{"formula": "initially bare cubic TaN(100), then modified (N replaced by O: 7.8 per nm²)", "case": "recoil ejection of O from the surface, 9.367 eV primary knock-on atom O in the topmost position, 2 O–Ta bonds to the slab, directed along the normal toward vacuum, 0.77 nm² cell, 0 K, one simulation", "xc": "r2SCAN molecular dynamics", "magnetic moment within the O's atomic spheres (at 5.24 fs) [μB]": 0.00, "magnetic moment within the O's atomic spheres (at 11.57 fs) [μB]": 0.00, "magnetic moment within the O's atomic spheres (at 20.23 fs) [μB]": 0.98, "magnetic moment within the O's atomic spheres (at 29.6 fs) [μB]": 1.18, "magnetic moment within the O's atomic spheres (at 44.1 fs) [μB]": 1.33, "magnetic moment within the O's atomic spheres (at 60.89 fs) [μB]": 1.37}
{"formula": "(111)-oriented aluminum with 7.3 × 10¹⁴ oxygen atoms/cm² added to its bare surface", "case": "recoil ejection of O from the surface, 10.56 eV primary knock-on atom O in the topmost position, 3 O–Al bonds to the slab, directed along the normal toward vacuum, 0.83 nm² cell, 0 K, one simulation", "xc": "r2SCAN molecular dynamics", "magnetic moment within the O's atomic spheres (at 4.87 fs) [μB]": 0.00, "magnetic moment within the O's atomic spheres (at 10.37 fs) [μB]": 0.00, "magnetic moment within the O's atomic spheres (at 15.98 fs) [μB]": 0.64, "magnetic moment within the O's atomic spheres (at 24.37 fs) [μB]": 0.98, "magnetic moment within the O's atomic spheres (at 34.43 fs) [μB]": 1.14, "magnetic moment within the O's atomic spheres (at 44.12 fs) [μB]": 1.21}
{"formula": "bare tetragonal SrTiO3(001), SrO-ended", "case": "recoil ejection of O from the surface, kick along the outward normal to the O atom, which has 1 O-Ti and 4 O-Sr bonds to the surface and is outermost, 1.21 nm² cell at 0 K, one trajectory after a recoil of 10.05 eV", "xc": "r2SCAN molecular dynamics", "remark": "the fragment may still share charge with the slab where its flight was stopped", "magnetic moment within the O's atomic spheres (at 45.57 fs) [μB]": 0.95, "magnetic moment within the O's atomic spheres (at 53.79 fs) [μB]": 0.99}
{"formula": "fluorinated bixbyite Y2O3(111), with 9.3 F per nm²", "case": "recoil ejection of O from the surface, T = 0 K, cell area A = 1.94 nm², E_recoil = 10.97 eV, outward and ⊥ surface, O bound to 3 substrate Y atoms, height −0.35 Å relative to the topmost atom, single trajectory", "xc": "r2SCAN molecular dynamics", "magnetic moment within the O's atomic spheres (at 4.75 fs) [μB]": 0.00, "magnetic moment within the O's atomic spheres (at 9.96 fs) [μB]": 0.00, "magnetic moment within the O's atomic spheres (at 15.02 fs) [μB]": 0.00, "magnetic moment within the O's atomic spheres (at 22.42 fs) [μB]": 0.69, "magnetic moment within the O's atomic spheres (at 31.33 fs) [μB]": 0.97, "magnetic moment within the O's atomic spheres (at 39.61 fs) [μB]": 1.02}
{"formula": "initially bare β-Si3N4(10-10), then modified (2 N replaced by 3 O: 0.8 per nm²)", "case": "recoil ejection of O from the surface, kick along the outward normal to the O atom, which has 2 O-Si bonds to the surface and is outermost, 1.32 nm² cell at 0 K, one trajectory after a recoil of 9.445 eV", "xc": "r2SCAN molecular dynamics", "magnetic moment within the O's atomic spheres (at 5.27 fs) [μB]": 0.00, "magnetic moment within the O's atomic spheres (at 11.93 fs) [μB]": 0.00, "magnetic moment within the O's atomic spheres (at 21.81 fs) [μB]": 1.15, "magnetic moment within the O's atomic spheres (at 33.72 fs) [μB]": 1.36, "magnetic moment within the O's atomic spheres (at 53.19 fs) [μB]": 1.43, "magnetic moment within the O's atomic spheres (at 75.65 fs) [μB]": 1.48}